Formula	System	Method	Result
gaseous Cr(CO)4	name: tetracarbonylchromium	ωB97X-D3(BJ)	shortest center-to-ligand Cr-C distance 1.832 Å; longest center-to-ligand Cr–C distance 1.913 Å; smallest C–Cr–C bond angle 88 degrees; largest carbon–chromium–carbon bond angle 176 degrees
gaseous Cr(CO)5(PMe3)	-	PBE0-D3(BJ)	d_min(Cr-C), central atom to ligand 1.853 Å; maximum Cr-C distance between the central atom and its ligands 1.873 Å; r(Cr-P) between the central atom and the ligand 2.339 Å; IAO partial charge of the central Cr atom 0.26 e; net atomic charge of the central chromium atom by Bader partitioning 1.09 e
gaseous Cr(CO)4⁻	doublet, anion of: tetracarbonylchromium	ωB97X-D3(BJ)	shortest center-to-ligand Cr-C distance 1.806 Å; longest center-to-ligand Cr–C distance 1.878 Å; smallest C–Cr–C bond angle 88 degrees; largest carbon–chromium–carbon bond angle 168 degrees
gaseous CrCp⁺	quintet, cation of: (cyclopentadienyl)chromium	ωB97X-D3(BJ)	shortest center-to-ligand Cr-C distance 2.205 Å; longest center-to-ligand Cr–C distance 2.268 Å